compound & system & method & lowest q = 0 optical phonon frequency ν$_{opt}$ (minus sign if imaginary) [cm-1] \\
\hline
ordered Zr$_{0.5}$Ti$_{0.5}$Se$_{2}$ & atomically thin sheet, -1.6% in-plane biaxial strain & GFN1-xTB (tight binding) & 56.13 \\